Simulation summary

compound	case	theory	remark	backward barrier from the surface-bound products [eV]
OH-passivated Si(111) with one OH per outermost Si atom	etch step (*Si)3Si(OH) + HCl(g) → (*Si)3SiCl + H2O(g) (HCl replacing OH), 1.15 nm² surface cell	RPBE//r²SCAN+rVV10	r2SCAN+rVV10 missed its lab check on barriers; a higher saddle may lie on the way; a lower path may exist; the saddle covers only a later part of the step; the saddle covers only part of the step	0.61
a-SiO₂ surface with OH coverage of 4.1 nm⁻²	etch step (*O)SiF3 + HCOOH(g) → *OH + SiF3(OCHO)(g) (HCOOH breaking the last Si-O back bond; once the site has reacted with 2 HF), reaction site: Si, initial bonds to F: 1.56, 1.57 and 1.57 Å, to O: 1.60 Å, bond broken: 1.60 Å, cell area: 1.45 nm²	HSE06-D3(BJ)//r²SCAN+rVV10	r2SCAN+rVV10 missed its lab check on barriers; a higher saddle may lie on the way; one patch of a glass that a learned potential made; one site of one small amorphous model; the saddle covers only a later part of the step; the saddle covers only part of the step; the surface is metastable, as it has a lower form	0.13